Computed values

We ran r2SCAN on an In atom (with a share of the trapped electrons; neighbours O at 2.04, 2.19, 2.32 and 2.40 Å; nearest metal In at 2.90 Å; 5.04 Å from the defect) at an O vacancy holding one H (charge -1; as H on metal; the missing O was bonded to 3 In; nearest metals In at 2.0 Å, In at 2.2 Å, In at 2.3 Å, Ga at 3.2 Å and Zn at 3.6 Å) in InGaZnO4 in a low-density amorphous state at 4.75 g/cm³ (remark: not checked against measurements; a learned potential made the glass; it may ionize in a larger cell; metals trap two of the electrons, and in HSE06 such forms are almost never as stable as charge +1; without the cell's charged background, about 0.2 eV higher per unit of positive charge; with the core hole its sign may differ) and found that its initial-state In 1s binding-energy shift (relative to its element's mean in the defect-free film) is -0.26 eV and its initial-state In 1s binding-energy shift (relative to the same atom without the defect) is 0.06 eV.